crystal, symmetry, system, functional, remark, result
ZnO, -, "sodium–copper defect pair (Na_Zn–Cu_Zn), charge -1, spin 1/2, about Cs symmetry, nucleus: Cu with 4 O at 1.86 to 2.00 Å, part of the defect and with the most spin", hybrid DFT (HSE06), not checked against measurements, ⁶³Cu quadrupole coupling constant CQ 120 MHz; nuclear quadrupole coupling asymmetry η 0.84
Ge, -, "copper substitutional (Cu_Ge), at the measured lattice, charge -2, spin 1/2, about Cs symmetry, nucleus: Cu with 4 Ge at 2.30 to 2.35 Å, part of the defect, 2.35 Å from the atom with the most spin", DD-PBE0 on HSE06 geometries, not checked against measurements; probably depends on the cell's size; sensitive to the k-mesh, ⁶³Cu quadrupole coupling constant CQ -27.7 MHz
alpha-Al2O3, R-3c, "Ca on Al's site next to interstitial Cu, charge -1, spin 1/2, about C3 symmetry, nucleus: Cu with 6 O at 2.10 to 2.24 Å and 1 Al at 2.14 Å, part of the defect, 2.14 Å from the atom with the most spin", hybrid DFT (HSE06), not checked against measurements; this charge is never the stable one, ⁶³Cu quadrupole coupling constant CQ -14.2 MHz; nuclear quadrupole coupling asymmetry η 0.00
monoclinic HfO₂, -, "copper–tin defect pair (Cuᵢ–Sn_Hf), charge 0, spin 1/2, about C1 symmetry, nucleus: Cu with 3 O at 1.97 to 2.03 Å, 1 Sn at 2.45 Å and 2 Hf at 2.75 Å, part of the defect, 2.45 Å from the atom with the most spin", r2SCAN on HSE06 geometries, not checked against measurements; this charge is never the stable one, ⁶³Cu quadrupole coupling constant CQ -30.6 MHz